Computed values

Crystal, Symmetry, System, Theory, Remark, Result
Ga, Fm-3m, -, PBEsol, -, "near-Fermi-level density of states (DOS, window half-width ≈ 0.4 eV) 0.389 states/eV per atom"
fcc Cu, -, "Ag_{Cu} center, doped with 12.5% silver", PBE+rVV10L, "doubtful: the k-mesh, or the interpolation on it, may be too coarse", "near-Fermi-level density of states (DOS, window half-width ≈ 0.4 eV) 0.321 states/eV per atom"
HfTi₂CN₂, Imm2, -, r2SCAN, -, "near-Fermi-level density of states (DOS, window half-width ≈ 0.4 eV) 0.340 states/eV per atom"
TaWS₄, P-6m2, "As_{S} center (next to 3 Ta), 1-in-16 replacement", vdW-DF-cx, -, "near-Fermi-level density of states (DOS, window half-width ≈ 0.4 eV) 0.365 states/eV per atom"
rock-salt NbC, -, "Cl_{C} center, doped with 25% chlorine", PBEsol, -, "near-Fermi-level density of states (DOS, window half-width ≈ 0.4 eV) 0.385 states/eV per atom"
Cu₄O₃, I4₁/amd, "neutral V_{O} center (site 1 of 2), 28-atom host supercell", PBE, -, "near-Fermi-level density of states (DOS, window half-width ≈ 0.4 eV) 0.465 states/eV per atom; spin polarization P close to the Fermi level -8.74 %; maximum site-projected spin moment 0.203 μ_B"
TiWAl6, P4/mmm, "V substituting for W, 1 in 4", r2SCAN, -, "near-Fermi-level density of states (DOS, window half-width ≈ 0.4 eV) 0.253 states/eV per atom"
TiZrHfN₃, P3m1, -, r2SCAN, -, "near-Fermi-level density of states (DOS, window half-width ≈ 0.4 eV) 0.337 states/eV per atom"
Al₂CaCGe, P3m1, -, LDA, -, "near-Fermi-level density of states (DOS, window half-width ≈ 0.4 eV) 0.191 states/eV per atom"
Ru₃CoSi₈, Pm-3m, -, LDA, -, "near-Fermi-level density of states (DOS, window half-width ≈ 0.4 eV) 0.490 states/eV per atom; Voigt–Reuss–Hill shear modulus 35.88 GPa; E_Hill 101.3 GPa; highest zone-center phonon frequency of the computed cell 367.3 1/cm"
CoRuSi, P-62m, "Ni_{Ru} center, doped with 16.7% nickel", PBE, -, "near-Fermi-level density of states (DOS, window half-width ≈ 0.4 eV) 1.059 states/eV per atom; spin polarization P close to the Fermi level -22.27 %; total magnetic moment per cell 6.925 μ_B; maximum site-projected spin moment 1.053 μ_B"
CuPt-ordered GaAs₀.₅Sb₀.₅, R3m, "neutral V_{Ga} center (next to 3 As and 1 Sb), 28-atom host supercell", PBEsol, -, "near-Fermi-level density of states (DOS, window half-width ≈ 0.4 eV) 0.302 states/eV per atom"
ordered Sn₀.₂₅Ge₀.₇₅, P3m1, -, PBEsol, -, "near-Fermi-level density of states (DOS, window half-width ≈ 0.4 eV) 0.126 states/eV per atom"
Cu₂ScN₂Cl, P-6m2, -, vdW-DF-cx, -, "near-Fermi-level density of states (DOS, window half-width ≈ 0.4 eV) 0.766 states/eV per atom"
PbBiK, Imma, -, vdW-DF-cx, "doubtful: the k-mesh, or the interpolation on it, may be too coarse", "near-Fermi-level density of states (DOS, window half-width ≈ 0.4 eV) 0.409 states/eV per atom"
Ni₄PdCoSi₁₂, Cmmm, -, r2SCAN, -, "near-Fermi-level density of states (DOS, window half-width ≈ 0.4 eV) 0.201 states/eV per atom"
Ni₅Zr, F-43m, "neutral V_{Zr} center, 24-atom host supercell", r2SCAN, doubtful, "near-Fermi-level density of states (DOS, window half-width ≈ 0.4 eV) 1.270 states/eV per atom"
Al₅Mn₂, P4/mbm, "Zn_{Mn} center, doped with 25% zinc", PBE, -, "near-Fermi-level density of states (DOS, window half-width ≈ 0.4 eV) 0.457 states/eV per atom; spin polarization P close to the Fermi level -16.81 %; total magnetic moment per cell 5.169 μ_B; maximum site-projected spin moment 1.983 μ_B"
GaCuBaP₂, I-4m2, "neutral Ga_{Cu} center, 25-atom host supercell", PBEsol, doubtful, "near-Fermi-level density of states (DOS, window half-width ≈ 0.4 eV) 0.206 states/eV per atom"
TiCuAl2, P4/mmm, "neutral Ti vacancy, 32-atom cell", PBEsol, -, "near-Fermi-level density of states (DOS, window half-width ≈ 0.4 eV) 0.483 states/eV per atom"
IrCu5Al6, Pmmm, "neutral Cu vacancy (next to 8 Al), 24-atom cell", PBEsol, -, "near-Fermi-level density of states (DOS, window half-width ≈ 0.4 eV) 0.243 states/eV per atom"
MoNbS₂Se₂, P3m1, "Sb_{Mo} center, 1-in-4 replacement", r2SCAN+D3(BJ), -, "near-Fermi-level density of states (DOS, window half-width ≈ 0.4 eV) 0.452 states/eV per atom"
SbNbTe₄, P2/m, -, PBE, -, "near-Fermi-level density of states (DOS, window half-width ≈ 0.4 eV) 0.479 states/eV per atom"
TiCuNa₂S₄, P-6m2, -, r2SCAN, -, "near-Fermi-level density of states (DOS, window half-width ≈ 0.4 eV) 0.516 states/eV per atom"
ordered Sn₀.₁₂₅Si₀.₃₇₅Ge₀.₅, P3m1, "neutral Fᵢ center, 32-atom host supercell", PBE, -, "near-Fermi-level density of states (DOS, window half-width ≈ 0.4 eV) 0.085 states/eV per atom"
Pt₂LaSi₂, I4/mmm, "neutral Siᵢ center, 25-atom host supercell", PBEsol, -, "near-Fermi-level density of states (DOS, window half-width ≈ 0.4 eV) 0.543 states/eV per atom"
CoAl, P-3m1, -, LDA, -, "near-Fermi-level density of states (DOS, window half-width ≈ 0.4 eV) 0.858 states/eV per atom; spin polarization P close to the Fermi level -47.42 %; maximum site-projected spin moment 1.812 μ_B"
Hf4CN3, Cmmm, -, r2SCAN+rVV10, -, "near-Fermi-level density of states (DOS, window half-width ≈ 0.4 eV) 0.243 states/eV per atom"
Ag₃CuRu₄, R-3m, -, PBE, -, "near-Fermi-level density of states (DOS, window half-width ≈ 0.4 eV) 1.213 states/eV per atom"
AgO, P4₂/mmc, "neutral Cᵢ center, 32-atom host supercell", r2SCAN, -, "near-Fermi-level density of states (DOS, window half-width ≈ 0.4 eV) 0.410 states/eV per atom"
VTa₂NbSe₈, P-1, -, r2SCAN, not the ground state, "near-Fermi-level density of states (DOS, window half-width ≈ 0.4 eV) 0.447 states/eV per atom; spin polarization P close to the Fermi level 33.32 %; maximum site-projected spin moment 2.066 μ_B; ΔE_mix vs. C2/m NbV₃Se₈ and C2/m NbTa₃Se₈ -30.13 meV atom⁻¹"
Ag₃As, P6₃cm, "neutral V_{As} center, 24-atom host supercell", PBEsol, -, "near-Fermi-level density of states (DOS, window half-width ≈ 0.4 eV) 0.260 states/eV per atom"